Computed values

PBEsol gives Si: the Si(001) surface with 3 O added, structure 0e9518 an energy from the start of -3.29 eV.